## tetragonal Hf3TaC2N2 [P4/mmm]
DFT (r2SCAN) results
DOS within ~0.2 eV of E_F: 0.276 states/eV per atom

## tetragonal ordered Ta0.5Nb0.5Ru2Pt [I4/mmm]
DFT (PBEsol) results
calculated band gap E_g: 0.00 eV

## tetragonal CdSb2 [P43212]
PET-OMAD-S+D3(BJ) (machine-learned potential) results
lowest Γ-point phonon frequency excluding acoustic modes (imaginary reported as negative): 15.28 cm-1

## Si2CGe [P63mc], -0.75% biaxial strain in the (0001) plane
DFT (PBEsol) results
DOS within ~0.2 eV of E_F: 0.227 states/eV per atom
strain-induced change in total energy: 1.150 meV atom⁻¹
mean in-plane normal stress in the tension-positive convention: -1.478 GPa

## Ta2GaC [R3m]
AM05 results
remark: doubtful: it includes the strain energy of another functional's geometry
E_f: -0.59 eV/atom

## tetragonal TaNi [P4/nmm], biaxial ε_∥ = +0.75%, (001) plane
DFT (PBEsol) results
cell volume per atom: 14.2 Å3/atom

## rhombohedral ordered PbS0.25Se0.5Te0.25 [R3m], +3% equibiaxial strain in (11-20), other strain components zero
PET-OMat-S (machine-learned potential) results
lowest Γ-point phonon frequency excluding acoustic modes (imaginary reported as negative): 28.88 cm-1

## rhombohedral PbHgZn2S4 [R3m]
hybrid DFT (HSE06) results
E_f: -0.58 eV/atom